Crystal & Space group & Case & Theory & Remark & Result \\
\hline
pristine TiN(100) & - & reaction RuO4 → RuO3* + O* at a full inhibitor layer of ethanol (bound by EtOH → C2H5O* + ½ H2; 6.7 per nm²), in-plane cell area 1.78 nm² & optB88-vdW//r2SCAN+rVV10 & not checked against measurements; a surface atom is drawn up, over an unknown barrier & ΔE, separated reactants → adsorbed products -3.08 eV \\
gas-phase dissociative electron attachment e⁻ + SiH(NEt2) → SiH + NEt2⁻ & - & - & B2GP-PLYP-D3(BJ)//ωB97X-D3(BJ) & not checked against measurements & 0 K thermochemical threshold energy 3.37 eV \\
an adatom of Ru on free-standing monolayer 2H-MoS2 & - & - & rev-vdW-DF2 & such values missed their lab check & trap level E$_{t}$ − E$_{v}$ (+/0) 0.35 eV; donor ionization energy (+/0) 1.37 eV; (+1/0) transition level referenced to vacuum -5.81 eV; acceptor ionization energy (0/-) 1.40 eV; trap depth E$_{c}$ − E$_{t}$ (0/-) 0.33 eV; (0/-1) transition level referenced to vacuum -4.76 eV \\
β-Ga$_{2}$O$_{3}$ & C2/m, monoclinic & $\mathrm{V_{O}}$ center, O site with 3 Ga ligands, mean bond length 1.91 Å, net spin moment 1 μB when the charge is +1 and 0 μB when it is 0, metastable geometry at charge 0 & DD-r2SCAN & one charge is never the lowest (negative U); such values missed their lab check & vertical emission energy for radiative electron capture at charge state +1 0.62 eV; E$_{opt}$ (vertical), electron photoionization to the conduction band from charge 0 3.36 eV \\
gas-phase reaction RuH2(CO)4 → RuH(CO)4 + H & - & - & a collision-limit estimate on PBE0-D3(BJ) & not checked against measurements & log10 of the upper limit to the high-pressure-limit rate constant (s⁻¹) at 200 °C -14.9; log10 of the upper limit to the high-pressure-limit rate constant (s⁻¹) at 300 °C -9.3; log10 of the upper limit to the high-pressure-limit rate constant (s⁻¹) at 400 °C -5.3 \\
gas-phase reaction GeH4 + H2O → GeH3(OH) + H2 & - & - & transition-state theory on r2SCAN-D4//PBE0-D3(BJ) & not checked against measurements; the barrier from the reactants' complex may be much higher & log10 of the pseudo-first-order rate constant in s⁻¹ at 100 Pa of co-reactant and 200 °C -15.9; log10 of the pseudo-first-order rate constant in s⁻¹ at 100 Pa of co-reactant and 300 °C -12.4; log10 of the pseudo-first-order rate constant in s⁻¹ at 100 Pa of co-reactant and 400 °C -9.9 \\
surface step Ru(C$_{2}$H$_{5}$)Cl(CO)$_{3}$* + H* ⟶ RuCl(CO)$_{3}$* + C$_{2}$H$_{6}$* on RuAl(100) terminated by Al & - & - & rev-vdW-DF2 & a much lower path may exist & transition-state Ru–C bond length for the bond being broken 2.35 angstrom; d(C–H) at the transition state for the incipient bond 1.56 angstrom; ν‡ (magnitude of the imaginary frequency, fixed slab) 854 cm^-1; net charge on the adsorbate at the saddle point (Bader partitioning) -2.88 e; ZPE correction to the forward barrier -0.03 eV \\
low-cristobalite SiO$_{2}$(101) (single-silanol coverage: 4.9 nm⁻²) & - & band of the O-H stretch of OH bonded to Si (2 modes per cell) at the reacting site before the step Mo(CO)6 → Mo(CO)5* + CO, 1.6 nm² per periodic cell & r2SCAN+rVV10 & such values missed their lab check in r2SCAN+rVV10 & intensity-weighted centroid of the harmonic frequencies 3773 cm^-1; anharmonic wavenumber estimated from a Morse potential 3582 cm^-1; harmonic frequency with H replaced by D 2748 cm^-1 \\
surface reaction CH$_{3}$CHO_ads → CH$_{2}$CHO_ads + H_ads on single-crystal Cu(111) & - & - & harmonic transition-state theory on r2SCAN+rVV10//rev-vdW-DF2 & the same calculation in rev-vdW-DF2 missed its lab check on barriers & log₁₀ of the forward rate constant k$_{f}$ (s⁻¹) at 200 °C 5.0; log₁₀ of the forward rate constant k$_{f}$ (s⁻¹) at 300 °C 6.1; log₁₀ of the forward rate constant k$_{f}$ (s⁻¹) at 400 °C 6.9; log10 of the backward rate constant in site⁻¹ s⁻¹ at 300 °C and unit coverages 5.4; common logarithm of the reaction probability per molecule striking the surface from the gas at 300 °C -5.4 \\
the reaction AlH(CH3)Cl* → AlH(CH3)* + Cl* on Al-terminated Al3Ta(110) & - & - & harmonic transition-state theory on optB88-vdW//rev-vdW-DF2 & the same calculation in rev-vdW-DF2 missed its lab check on barriers & log₁₀ of the forward rate constant k$_{f}$ (s⁻¹) at 200 °C 8.5; log₁₀ of the forward rate constant k$_{f}$ (s⁻¹) at 300 °C 9.3; log₁₀ of the forward rate constant k$_{f}$ (s⁻¹) at 400 °C 9.8; log10 of the backward rate constant in site⁻¹ s⁻¹ at 300 °C and unit coverages 12.9; common logarithm of the reaction probability per molecule striking the surface from the gas at 300 °C 0.0 \\
CH3OH adsorbed on Rh(111) precovered with 3.0 CH2CHCH2 per nm² & - & 1.01 nm² cell & rev-vdW-DF2 & this method missed its lab check on clean surfaces & adsorption energy (negative values indicate binding) -0.48 eV \\
amorphous In-Ga-O with In:Ga = 3:1 & - & O atom (bonded to 4 In; 3.61 Å from the defect) at an O vacancy (charge +2; the missing O was bonded to 4 In; nearest metals In at 2.0 Å, In at 2.2 Å, In at 2.3 Å, In at 3.0 Å and Ga at 3.2 Å) & HSE06 on r2SCAN geometries & such values missed their lab check; a learned potential made the glass & ¹⁷O C_Q 1.76 MHz \\
gaseous CoBr3 & - & name: cobalt tribromide & r2SCAN-D4//ωB97X-D3(BJ) & not checked against measurements; not a one-electron transition, so may not be a spectrum's first strong band & electron affinity (vertical) 3.54 eV; vertical detachment energy of the anion 4.04 eV \\
amorphous HfO2 & - & reaction Hf-O + H2 → Hf-H + H-O of one molecule with one Hf-O bond, at one 2.35 Å bond picked for a low transition state, with the attacked Hf bonded to 6 O, and the leaving O to 3 Hf at angles of 101° and 139° to the bond & r2SCAN+rVV10 & a learned potential made the glass & zero-point contribution to the precursor-state energy (referenced to the gas-phase molecule and pristine glass) 0.17 eV; zero-point energy correction to the transition-state energy relative to the free gas and the empty glass 0.09 eV \\
neutral Zn atom interacting with a neutral I atom in vacuum & - & lowest-energy state found, μ > 0 for I(δ+) polarity & scalar-relativistic r2SCAN & - & electric dipole moment at an internuclear distance of 0.3 Å -1.53 D; electric dipole moment at an internuclear distance of 0.35 Å -0.02 D; electric dipole moment at an internuclear distance of 0.4 Å -1.42 D; electric dipole moment at an internuclear distance of 0.45 Å 0.42 D; electric dipole moment at an internuclear distance of 0.5 Å -0.62 D; electric dipole moment at an internuclear distance of 0.6 Å -3.03 D \\
amorphous SiOCN with 11 at.% H (Si$_{40}$O$_{40}$N$_{18}$C$_{10}$H$_{14}$ model) & - & one CO molecule, at rest in the lowest-energy site of one cell, centered 3.05 Å from the nearest atom of the pristine glass, shortest contact C–H 2.34 Å & r2SCAN+rVV10 & the glass is a bond-switching model; for the intact gas, which may also react with the glass & net charge of the molecule from Bader analysis 0.00 e; internuclear distance of the molecule's bond 1.134 angstrom; displacement of the most displaced atom of the amorphous host 0.42 angstrom; E$_{strain}$ (glass) 0.01 eV \\
gaseous VF5 & - & name: vanadium pentafluoride & binary-encounter-Bethe (BEB) theory on Hartree-Fock orbitals with an ωB97M-V threshold & not checked against measurements; its ionization threshold is unsure; Hartree-Fock's electronic state may differ from DFT's & total ionisation cross section σ$_{ion}$ for 15 eV electrons 0.00414 Å²; total ionisation cross section σ$_{ion}$ for 20 eV electrons 0.477 Å²; total ionisation cross section σ$_{ion}$ for 30 eV electrons 2.63 Å²; total ionisation cross section σ$_{ion}$ for 50 eV electrons 5.28 Å²; total ionisation cross section σ$_{ion}$ for 70 eV electrons 6.55 Å²; total ionisation cross section σ$_{ion}$ for 100 eV electrons 7.31 Å² \\
InGaZnO$_{4}$ in a low-density amorphous state at 4.75 g/cm³ & - & O atom (bonded to 1 In, 1 Ga and 1 Zn; 2.73 Å from the defect) at an O vacancy (charge +2; the missing O was bonded to 2 In, 1 Ga and 1 Zn; nearest metals Ga at 2.1 Å, In at 2.2 Å, In at 2.7 Å, Zn at 2.9 Å and Ga at 3.1 Å) & DFT (r2SCAN) & not checked against measurements; a learned potential made the glass; includes a lasting rearrangement of the glass; without the cell's charged background, about 0.2 eV higher per unit of positive charge; with the core hole its sign may differ & O 1s XPS binding energy shift (initial-state approximation) referenced to the mean of all O sites in the defect-free film 0.31 eV; initial-state O 1s core-level shift (CLS) from the same atom's binding energy in the pristine structure 0.33 eV \\
surface reaction Rh(C$_{2}$H$_{5}$)(CO)$_{2}$* + H* ⟶ Rh(CO)$_{2}$* + C$_{2}$H$_{6}$* on the Al/Rh-terminated RhAl(110) slab & - & - & rev-vdW-DF2 & this method missed its lab check & E$_{TS}$ − E$_{IS}$, with the reactants adsorbed separately as the initial state 0.53 eV \\
GaN & - & $\mathrm{H_{i}}$–$\mathrm{P_{N}}$ complex, charge 0, spin 1/2, about Cs symmetry, nucleus: N with 4 Ga at 1.94 to 1.96 Å, 4.93 Å from the atom with the most spin & PBEsol on HSE06 geometries & this charge is never the stable one & isotropic ¹⁴N hfcc 15.6 MHz; ¹⁴N dipolar HFCC A$_{dip}$ (A∥ = A$_{iso}$ + 2A_dip) 1.87 MHz; ¹⁴N quadrupole coupling constant e²qQ/h 0.34 MHz; Voronoi spin population of the atom 0.042 electrons \\
the gas-phase ion-pair formation e⁻ + Ti(NH2)4 → Ti(NH2)3⁺ + NH2⁻ + e⁻ & - & - & PBE0-D3(BJ)//ωB97X-D3(BJ) & not checked against measurements & 0 K thermochemical threshold energy 9.35 eV \\
gas-phase reaction FeBr(CO)$_{2}$⁻ → Fe(CO)$_{2}$ + Br⁻ & - & - & ωB97M-V//ωB97X-D3(BJ) & not checked against measurements; the double hybrid and the other functionals disagree; unsure, as CCSD(T) disagrees; spin-contaminated & energy change on dissociation at 0 K 2.28 eV \\
zinc-blende GaP & F-43m & interstitial Ru, with the pure elements as reservoirs & r2SCAN with HSE06 band edges & a lower state may be missing; not checked against measurements & defect formation energy E^f for a mid-gap Fermi level 3.06 eV; equilibrium charge state for a mid-gap Fermi level 0.00 e \\
reaction Mo((CH3)3CN)(NH3)* → Mo((CH3)3CN)(NH2)* + H* on Mo/N-terminated β-Mo2N(001) & - & - & harmonic transition-state theory on rev-vdW-DF2 & this method missed its lab check on barriers; the program warned about an electronic state & log₁₀ of the forward rate constant k$_{f}$ (s⁻¹) at 200 °C 11.4; log₁₀ of the forward rate constant k$_{f}$ (s⁻¹) at 300 °C 11.6; log₁₀ of the forward rate constant k$_{f}$ (s⁻¹) at 400 °C 11.7; log10 of the backward rate constant in site⁻¹ s⁻¹ at 300 °C and unit coverages -2.1 \\